First-principles data

[rev-vdW-DF2] Ir(hfac)(CO)2 adsorbed on Ir(111), hfac: hexafluoroacetylacetonate: shortest bond from adsorbate Ir to surface Ir = 2.49 Å, shortest bond from adsorbate C to surface Ir = 1.96 Å, longest Ir-C bond length within the adsorbate = 2.08 Å, longest C-O bond length within the adsorbate = 1.38 Å, longest Ir-O bond length within the adsorbate = 2.06 Å, longest C-C bond length within the adsorbate = 1.55 Å